| compound | symmetry | case | method | remark | result |
|---|---|---|---|---|---|
| indium gallium oxide (amorphous, 1 In per 2 Ga) | - | O atom (bonded to 3 Ga at 1.87 to 1.92 Å), non-defective cell, melt-quench realization 4 | LAK on r²SCAN geometries | such values missed their lab check; a learned potential made the glass | quadrupole coupling C_Q of ¹⁷O 5.09 MHz |
| aqueous equilibrium [MoO3(HPO4)]²⁻ + H3PO4 + H2O ⇌ [MoO2(HPO4)(H2PO4)(OH)(H2O)]²⁻ | - | ligand, in any protonation state: phosphate | r²SCAN-D4/SMD//B3LYP-D4 with no outer waters | not checked against measurements, and ωB97M-V/SMD's mean absolute error on binding constants is 9.3 log units | log10 of the equilibrium constant at 25 °C 5.4 |
| MoSi$_2$ | I4/mmm | Cl in an interstitial position, Cl$_2$ partial pressure of 1 bar, provided no compound precipitates | RPBE on rescaled r²SCAN geometries | not checked against measurements | log10 of the solubility in Cl atoms per host atom (100 °C) -113.4; log10 of the solubility in Cl atoms per host atom (400 °C) -65.0; log10 of the solubility in Cl atoms per host atom (800 °C) -42.4 |
| Li substituted at the Hf position in non-crystalline Hf$_{41}$Si$_{11}$N$_{48}$ | - | mean of the per-site values | RPBE on r²SCAN geometries | not checked against measurements; a learned potential made the glass | substitution energy (against bulk Li and bulk Hf) 1.11 eV |
| monoclinic HfO$_2$ | P2$_1$/c | vacancy–Sc complex (V$_{\mathrm{O}}$–Sc$_{\mathrm{Hf}}$), 4-fold Hf-coordinated O site, mean distance 2.20 Å, total magnetic moment 1 μB for q = 0 and 0 μB for q = -1, metastable configuration for q = 0 | HSE06 + one-dimensional multiphonon theory | such values missed their lab check badly, and real capture can be far faster | direct multiphonon capture cross-section at 300 K (electron capture at charge 0) 1.8e-16 cm²; direct multiphonon capture cross-section at 150 K (electron capture at charge 0) 1e-16 cm²; direct multiphonon capture cross-section at 450 K (electron capture at charge 0) 3.1e-16 cm²; direct multiphonon capture coefficient at 300 K (electron capture at charge 0) 1.7e-09 cm³/s; activation energy of the capture cross-section near 300 K (electron capture at charge 0) 0.03 eV |
| Co diffusion along the coincidence interface of Ru(0001) with N-terminated TiN(111) | - | matched at 16:13 surface cells, rotated by 13.9°, TiN strained by 0.3% and 0.3% | r²SCAN | this method missed its lab check; an idealized interface | energy of the substitutional Co above the most stable state of Co there 0.00 eV; energy of the pair of substitutional Co and a vacancy on Ru sites above the most stable state of Co there 0.80 eV; energy of the Co interstitial or interstitialcy above the most stable state of Co there 2.52 eV |
| Al$_2$Pt | Fm$\bar{3}$m | fluorite type, negative pressure of −2 GPa, shear on (001) toward [110], other stresses free to relax, stress and strain taken from the dilated cell | r²SCAN | past the first instability in r2SCAN | distance between the Al-Al neighbours that the load stretches most (at 35% shear strain) 3.517 Å; distance between the Al-Al neighbours that the load stretches most (at 38.5% shear strain) 3.541 Å; distance between the Al-Al neighbours that the load stretches most (at 42% shear strain) 3.546 Å; distance between the Al-Al neighbours that the load stretches most (at 43.8% shear strain) 3.545 Å; distance between the Al-Al neighbours that the load stretches most (at 45.5% shear strain) 3.545 Å |
| beta-Si$_3$N$_4$ (10$\bar{1}$0) (clean surface) | - | N atom (in C6H17HfN3; bonded to 2 C and Hf; one of 2 alike) of reacted Hf(NMe2)4 (split into C6H17HfN3 (on N and Si), H (on N) and C2H6N (on Si)), adsorbed at an areal density of 0.76/nm² | HSE06 ΔSCF on r²SCAN+rVV10 geometries | its lab check passed, but had no case like this; other products may be lower | core-level N 1s binding energy (from the vacuum level of the adsorbate-free surface, calibrated to one measured line) 404.01 eV; core-level N 1s binding-energy shift (relative to the substrate's own line) 0.42 eV |
| fluorinated (010)-oriented beta-phase Ga$_2$O$_3$, fluorine areal density 11.6×10¹⁴ cm⁻² | - | ligand transfer F* + B(NMe2)3 → NMe2* + BF(NMe2)2, which hands NMe2 to a top Ga atom (originally bonded to 3 F and 2 O), 1.37 nm² surface cell | rev-vdW-DF2//r²SCAN+rVV10 | r2SCAN+rVV10 missed its lab check on barriers; a lower path may exist; the surface is metastable, as it has a lower form | activation barrier (from the adsorbed state) 0.86 eV; transition-state energy (relative to the separated reactants) -0.19 eV; reverse barrier (from the adsorbed products) 1.43 eV |
| dissociation of adsorbed CH$_3$CH(CH$_3$)OH into CH$_3$CH(CH$_2$)OH* and H* on Ru(0001) bearing 1.3 1,5-cyclooctadiene per nm² | - | 1.59 nm² cell, cod: 1,5-cyclooctadiene | harmonic transition-state theory on rev-vdW-DF2 | this method missed its lab check on clean surfaces' barriers; any barrier to entering the layer is left out; may be too fast, as any rise to the separated fragments isn't counted | log10 of the reaction probability per collision from the gas (300 °C, if the layer doesn't block it) -3.3 |
| AlCl$_2$ adsorbed on AlCl-precovered Ir(111) with 4.8 AlCl per nm² | - | surface cell area 1.03 nm² | rev-vdW-DF2 | - | net Bader charge on the adsorbate 0.61 e; work function change on adsorption 0.36 eV; highest harmonic wavenumber of the adsorbate 459 cm-1 |
| Hf(HCl)Cp(NH) adsorbed on Hf/N-terminated HfN(100) | - | - | rev-vdW-DF2 | some starts fell apart, so it may be short-lived | Hf-Cl bond length within the adsorbate 2.59 Å; Cl-H bond length within the adsorbate 1.41 Å; Hf-N bond length within the adsorbate 2.03 Å |
| diamond-cubic Ge | Fd$\bar{3}$m | S–Ga complex (S$_{\mathrm{Ge}}$–Ga$_{\mathrm{Ge}}$), at the measured lattice, charge 0, spin 1/2, about C3v symmetry, nucleus: Ge with 4 Ge at 2.45 Å, 6.11 Å from the atom with the most spin, mean of 6 alike | r²SCAN on HSE06 geometries | the cell is far too small for this state; sensitive to the k-mesh | net spin on the atom (in its Voronoi cell) 0.013 electrons |
| wurtzite GaN | P6$_3$mc | Ga-site W, charge +1, spin 1, about C3v symmetry, nucleus: Ga with 4 N at 1.93 to 1.99 Å, 3.16 Å from the atom with the most spin, mean of 3 alike | PBEsol on HSE06 geometries | - | quadrupole coupling eQVzz/h of ⁶⁹Ga 16.2 MHz; net spin on the atom (in its Voronoi cell) 0.017 electrons |
| indium zinc oxide (amorphous, 5 In per 1 Zn) | - | O atom (bonded to 4 In at 2.10 to 2.43 Å), non-defective cell, melt-quench realization 3 | LAK on r²SCAN geometries | such values missed their lab check; a learned potential made the glass | quadrupole coupling C_Q of ¹⁷O 4.59 MHz |
| O vacancy in the interfacial region of orthorhombic Hf$_{0.5}$Zr$_{0.5}$O$_2$(100) on amorphous Al$_2$O$_3$ | - | 0.8 Å into the orthorhombic Hf0.5Zr0.5O2 from interface 1, total charge +1, reaction: H in the O vacancy → the vacancy + H on a nearby anion | HSE06 + transition-state theory with a kT/h prefactor | one path at one site in one model; a higher saddle may be missing; the products have a lower arrangement; not checked against measurements | log10 of the zero-point-corrected reverse rate per second (at 125 °C) 6.0; log10 of the zero-point-corrected reverse rate per second (at 400 °C) 9.1 |
| Si(110), with one H on each top Si atom, after adsorbing 3.2 HCl per nm² | - | removal of one surface atom as SiCl2(g), 1.25 nm² cell | HSE06//r²SCAN+rVV10 | not checked against measurements; a rebuilt layer, which a real surface needn't reach; an upper bound | removal energy (at the easiest site found, with any ligands taken from the surface) 1.55 eV |
| HfO$_4$Zr | Pc | vacancy–W complex (V$_{\mathrm{Zr}}$–W$_{\mathrm{Hf}}$), polar orthorhombic phase, Hf and Zr in alternate (001) planes, charge -1, spin 1/2, about C1 symmetry, nucleus: Hf with 7 O at 2.01 to 2.29 Å, 4.18 Å from the atom with the most spin | r²SCAN on HSE06 geometries | this charge is never the stable one; the isotropic part lacks core polarization | isotropic ¹⁷⁷Hf hyperfine coupling a 18.5 MHz; axial ¹⁷⁷Hf hyperfine coupling b (A∥ = a + 2b) 3.15 MHz |
| rearranged form of amorphous Al2O3 with OH, then modified (added HF: 1.8 per nm²) | - | recoil ejection of AlF2 from the surface, kick along the outward normal to the group AlF2 as a whole, which has 2 Al-O bonds to the surface and whose Al lies 1.68 Å below the highest atom, 1.11 nm² cell at 0 K, one trajectory after a recoil of 18.77 eV, the departing fragment being the kicked atoms with any ligands that hung on them, less any that have broken away | r²SCAN molecular dynamics | may be off, as the trajectory didn't conserve energy well; a learned potential made the glass | magnetic moment within the departing fragment's atomic spheres (at 7.25 fs) 0.00 μB; magnetic moment within the departing fragment's atomic spheres (at 14.61 fs) 0.00 μB; magnetic moment within the departing fragment's atomic spheres (at 22.21 fs) 0.00 μB; magnetic moment within the departing fragment's atomic spheres (at 30.25 fs) 0.00 μB; magnetic moment within the departing fragment's atomic spheres (at 40.46 fs) 0.00 μB; magnetic moment within the departing fragment's atomic spheres (at 50.96 fs) 0.00 μB |
| amorphous Si$_2$N$_2$O with surface concentrations [NH$_2$] = 1.7 nm⁻², [OH] = 3.4 nm⁻² and [NH] = 3.4 nm⁻² | - | etch step (*N)(*O)2Si(OH) + H2O(g) + H2O(g) → (*N)(*O)Si(OH)2 + *OH + H2O(g) (H2O breaking the Si-O back bond, with a second H2O as the proton's relay), reacting Si initially has nearest neighbors O at 1.62, 1.63 and 1.63 Å and N at 1.71 Å and loses its bond to the one at 1.63 Å, 1.18 nm² cell | rev-vdW-DF2//r²SCAN+rVV10 | r2SCAN+rVV10 missed its lab check on barriers; its edge-sharing tetrahedra may be unusually reactive; one patch of a glass that a learned potential made; one site of one small amorphous model; the surface is metastable, as it has a lower form | activation barrier (from the adsorbed state) 1.05 eV; transition-state energy (relative to the separated reactants) -0.44 eV; reverse barrier (from the adsorbed products) 0.51 eV |
| third transition state in the aqueous oxidation of the Si-Si bond of SiF3-SiF3 (a cluster model of silicon) by HO2⁻ | - | 3 further explicit waters, etchant at 1 mol/L, multistep oxidation; at this point: Si-O forms, Si-Si breaks, O-O breaks and 3 H transfers | B3LYP-D4/C-PCM | - | Si-Si distance (bond to the leaving group) 2.428 Å; magnitude of the imaginary frequency 407 cm-1 |
| 2H-AlN | - | vacancy–Ga complex (V$_{\mathrm{N}}$–Ga$_{\mathrm{Al}}$), spin state with total moment 0 μB for defect charge +3 and 1 μB for defect charge +2 | DD-r²SCAN | such values missed their lab check | emission width at 0 K (electron capture at charge +3) 0.55 eV |
| Ni grain-boundary diffusion in fcc Rh along the Σ5 (310)[001] symmetric tilt boundary | - | - | GGA-PBEsol | the same calculation in r2SCAN missed its lab check; may depend on the cell's width | activation energy including any defect formation (along [1-30]) 1.61 eV; activation energy in the easiest direction minus the bulk's -2.25 eV; activation energy in the easiest direction minus the bulk's, plus the segregation energy -2.47 eV |
| H interstitial in amorphous In-Sn-O (In:Sn = 5:1) | - | sample #5, 155 atoms | r²SCAN + transition-state theory | a learned potential made the glass; the activation energy is too high, to judge by measurements on In-Ga-Zn oxides | log10 of the defect's diffusivity in cm²/s (charge +1, at 100 °C) -19.7; log10 of the defect's diffusivity in cm²/s (charge +1, at 200 °C) -16.0; log10 of the defect's diffusivity in cm²/s (charge +1, at 300 °C) -13.6; log10 of the defect's diffusivity in cm²/s (charge +1, at 400 °C) -11.9 |
| ceria (CeO$_2$) | Fm$\bar{3}$m | Ar in an interstitial position | DD-RSH-CAM | the carriers may be the host's own; r2SCAN misplaces the host's 4f levels; a lower state may be missing; the guest may have taken a host atom's site; this method missed its lab check | transition level above valence band (+2/0) 1.01 eV; transition level below conduction band (+2/0) 4.12 eV |
| perovskite CaTiO3 with 1 Bi for Ca and 1 K for Ca in 8 formula units | - | lowest arrangement found, stress-free, space group Pmm2, pseudocubic axes a ≤ b ≤ c | PBEsol on r²SCAN+rVV10 geometries | not checked against measurements; functionals give different space groups | mean Born effective charge of K along a 1.12 e; mean Born effective charge of K along b 1.19 e; mean Born effective charge of K along c 1.23 e; mean Born effective charge of Ti along a 6.67 e; mean Born effective charge of Ti along b 6.29 e; mean Born effective charge of Ti along c 5.62 e |
| aqueous conversion of [Ce(C6H4NO2)(H2O)7]²⁺ (capped square antiprismatic, doublet, ligand bound by 1 carboxyl O and 1 ring N) to [Ce(C6H4NO2)(H2O)5]²⁺ (pentagonal bipyramidal, doublet, ligand bound by 1 carboxyl O and 1 ring N) | - | balanced by liquid water; ligand, in any protonation state: picolinate | PBE0-D3(BJ)/SMD//B3LYP-D4 with no outer waters | not checked against measurements | standard Gibbs energy change at 25 °C -2.9 kJ/mol |
| monoclinic O$_2$Zr | P2$_1$/c | vacancy–Mg complex (V$_{\mathrm{O}}$–Mg$_{\mathrm{Zr}}$), charge -1, spin 1/2, on the O site with 3 Zr at a mean 2.09 Å, about C1 symmetry, nucleus: Zr with 6 O at 2.05 to 2.26 Å, 3.43 Å from the atom with the most spin | PBEsol on HSE06 geometries | hardly checked against measurements for such a metal; the orbital term is left out, and may be large; the isotropic part lacks core polarization | axial ⁹¹Zr hyperfine coupling b (A∥ = a + 2b) -11.9 MHz |
| inward H diffusion step at the TiSi(210) surface terminated by Si and Ti | - | axes b < c < a, the most weakly bound atom of an adsorbed layer of 10.3 H atoms/nm² (10 per cell), with the others left on the surface, from its most stable site up to 2.15 Å deep to that 2.15 to 4.3 Å deep, no tunneling | BEEF-vdW + harmonic transition-state theory on rescaled rev-vdW-DF2 geometries and vibrations | not checked against measurements; the saddle leads to a state with another adatom moved | log10 of the rate constant in s⁻¹ (200 °C) 3.6; log10 of the rate constant in s⁻¹ (300 °C) 5.3; log10 of the rate constant in s⁻¹ (400 °C) 6.5 |
| a-In–Ga–Zn–O with cation ratio In:Ga:Zn = 1:4:1 | - | Zn atom (bonded to 4 O; 2.98 Å from the defect) at an O vacancy (charge +2; the missing O was bonded to 3 Ga; nearest metals Ga at 2.3 Å, Ga at 2.3 Å, Ga at 2.9 Å, Zn at 3.0 Å and Ga at 3.0 Å) | LAK on r²SCAN geometries | such values missed their lab check; a learned potential made the glass; includes a lasting rearrangement of the glass; the sign means little, as η is near 1 | quadrupole coupling C_Q of ⁶⁷Zn 10.4 MHz |
| Ni$_3$Si | Pm$\bar{3}$m | V in solid solution, element-rich limits at μ$_i$ = μ$_i$(pure element) or where a vacancy formation energy reaches zero, other compounds neglected | RPBE on r²SCAN geometries | not checked against measurements | equilibrium activation energy of diffusion as an interstitial, from its most stable site (Ni-rich) 5.02 eV; equilibrium activation energy of diffusion as an interstitial, from its most stable site (Si-rich) 4.27 eV |
| hexagonal La$_2$O$_3$ | - | H–Hf complex (H$_{\mathrm{i}}$–Hf$_{\mathrm{La}}$), charge 0, at a 4-fold site of O, Cs symmetry, local vibrational mode: the 5th highest of 5, mostly of atoms other than the defect's H | r²SCAN | its lab check passed, but had no case like this; may lie within the host's longitudinal optical band | harmonic wavenumber 559 cm-1 |